Computed values

formula & case & method & monoclinic β angle [degrees] & volume per cation [Å^3] \\
\hline
Zn-doped m-Hf0.5Zr0.5O2 (P21/c), 9.38 cat% Zn, with 4.69% compensating O vacancies & cell and ions relaxed to zero stress, single Zr15Hf14Zn3O61 SQS cell & r²SCAN+rVV10 & 99.3 & 34.60 \\
La-doped m-ZrO2 (P21/c), 12.5 cat% La, with 3.12% compensating O vacancies & cell and ions relaxed to zero stress, single Zr28La4O62 SQS cell & r²SCAN+rVV10 & 98.3 & 36.39 \\
(Y, Nb) co-doped monoclinic HfO2 (P21/c) with 6.25% Y and 6.25% Nb on the cation sites & cell and ions relaxed to zero stress, single Hf28Y2Nb2O64 SQS cell & r²SCAN+rVV10 & 99.2 & 34.44 \\
(In, Nb) co-doped monoclinic ZrO2 (P21/c) with 6.25% In and 6.25% Nb on the cation sites & cell and ions relaxed to zero stress, single Zr28In2Nb2O64 SQS cell & r²SCAN+rVV10 & 99.0 & 34.89 \\